Calculated properties

Crystal	Space group	System	Theory	Result
ZrTi5N6	C2/m	-	DFT-r2SCAN	elastic shear modulus 181.9 GPa; Young's modulus 450 GPa
α-magnesium orthosilicate	-	-	diffusion Monte Carlo on cohesion (with LDA's fixed nodes, against r²SCAN)	change in cohesive energy on going from DFT to diffusion QMC -0.01 eV per atom
rhombohedral ordered Ga<sub>0.5</sub>Al<sub>0.5</sub>Sb	R3m	-	derived from G0W0@HSE06	band gap increase from HSE06 to G0W0 0.25 eV
hexagonal Cd<sub>3</sub>Gd	P6<sub>3</sub>/mmc	-	DFT-r2SCAN	computed band gap 0.0 eV
Fe6CoAl	R-3m	-	DFT-r2SCAN	largest atom-resolved magnetic moment 2.83 μB; volume magnetization μ<sub>0M</sub> 2.11 T; modulus of the electron spin polarization P(E<sub>F</sub>) 34 %; energy by which FM order is favored over the best competing order 163 meV per magnetic atom
monoclinic SbSe<sub>2</sub>	C2/m	-	DFT-r2SCAN	B<sub>0</sub> 22 GPa
orthorhombic Be<sub>2</sub>H<sub>6</sub>Mg	Ibam	-	r²SCAN+rVV10	E<sub>form</sub> -0.1 eV per atom
Ta2CoB2	P4/mbm	(210) surface	DFT-r2SCAN	surface formation energy 3.4 J/m^2